Calculations on ZnCdAl2As2O2 (space group P2_1) with BLYP (remark: doubtful: it includes the strain energy of another functional's geometry) yield a mixing enthalpy with respect to Pca21 ZnAlAsO and Pca21 CdAlAsO of -0.226 meV atom⁻¹.